| crystal | space group | case | theory | result |
|---|---|---|---|---|
| orthorhombic NbPSe(001) | #71 | 6.2 Å film | PBEsol | D(E) averaged from about 0.2 eV below to about 0.2 eV above EF 0.527 states/eV per atom |
| Fe3Co2 | - | thin film exposing the (0001) face, about 8 Å thick ({111} on the underlying cubic axes), with Ni for the outermost Co | PBEsol | D(E) averaged from about 0.2 eV below to about 0.2 eV above EF 0.887 states/eV per atom; degree of spin polarisation around EF -69.29 %; largest local magnetic moment (spin contribution) 2.753 μ_B |
| Zr3Fe4Sb2 | P31m | neutral Zr vacancy, 27-atom cell, from the pure elements | SevenNet-0 (machine-learned potential) | E_f 2.06 eV |
| tetragonal trinickel tetrasulfide (Ni3S4) | #141 | - | PBEsol | cell parameter a 6.577 angstrom; unit cell dimension c 9.314 angstrom |